Calculated properties

Formula; System; Method; Remark; gas-phase electronic contribution to ΔG‡ at 25 °C [kJ/mol]; Continuum solvation contribution to the Gibbs energy of activation at 25 °C [kJ/mol]; Vibrational zero-point term in the activation Gibbs energy at T = 25 °C [kJ/mol]; Thermal enthalpy contribution to the Gibbs free energy of activation at 25 °C [kJ/mol]; Entropic contribution (−TΔS‡) to the Gibbs free energy of activation at 25 °C [kJ/mol]
the aqueous cleavage of the Si-N bond of SiF3-N(SiH3)2 (a cluster model of silicon nitride) by HF with HCl; 3 further explicit waters, etchant at 1 mol/L, its parts already together, associative path; ωB97M-V/SMD//B3LYP-D4; "this method missed its lab check; ωB97M-V's Si-N barriers are far below those from measured etch rates"; -26.2; -3.8; 14.2; 0.5; 55.5
aqueous oxidation of the Si-H bond of Si-H at a corner of a ten-atom cage cut from silicon and capped with H, as on a (111) face (a cluster model of silicon) by HO2⁻; with 3 extra water molecules treated explicitly, 1 mol L⁻¹ etchant, oxidation via a multistep mechanism; ωB97M-V/SMD//B3LYP-D4; "this method missed its lab check; probably too high, as this functional overestimates saddles with a long O-O bond"; -55.8; 92.8; -1.8; 3.8; 47.9
aqueous-phase reaction of H2O with SiH2F-SiH3 (Si cluster model) that breaks the Si-Si bond; associative route in pure H₂O, 3 explicit waters in addition to the reactants; ωB97M-V/SMD//B3LYP-D4; "this method missed its lab check; the vibrations don't confirm a saddle"; 133.3; -79.5; -2.2; -1.2; 41.5
breaking of the Si-O bond in a cluster model of SiO2, SiF3-OSi(OH)3, on reaction with F⁻ in the aqueous phase; plus 3 explicit H2O, etchant conc. 1 M, proceeding associatively; ωB97M-V/SMD//B3LYP-D4; this method missed its lab check; 103.6; -60.1; -9.0; -6.2; 13.9